DFT results

Calculations on the point defect La_Sr in SrThBr₆ (strontium thorium bromide) [Pmma] with r²SCAN+rVV10 with HSE06 band edges (remark: further charges may be stable; Its formation energy is below zero at every Fermi level, so either the crystal takes up this defect in bulk, or a competing phase that would limit it isn't listed) yield a transition level above valence band (+1/0) of 3.16 eV and a transition level below conduction band (+1/0) of 0.65 eV.